First-principles data

compound; symmetry; method; calculated energy gap [eV]
Fe3Ni2Rh2; C2/m, #12; hybrid DFT (HSE06); 0.00
Zn4MnS5; P3m1; hybrid DFT (HSE06); 3.08
Co3TeO8; P2/c; r2SCAN+U+rVV10; 1.06
RbHgPd2F8; P-1, #2; hybrid DFT (HSE06); 0.59